DFT results

We ran r2SCAN ΔSCF on a nearest-neighbor Mg_Hf–Nb_Hf pair in monoclinic HfO2 (space group P21/c) (charge -1, atom: Nb with 7 O at 1.87 to 2.27 Å, part of the defect) (remark: such values missed their lab check, which had only other elements) and found that its Nb 3d binding energy minus that of niobium substituting for hafnium in charge state +1 is -0.60 eV, its initial-state Nb 3d binding-energy shift with respect to the Nb_Hf defect with charge +1 is -0.65 eV and its final-state relaxation contribution to the Nb 3d BE shift (reference: Nb on the Hf sublattice at charge +1) is 0.05 eV.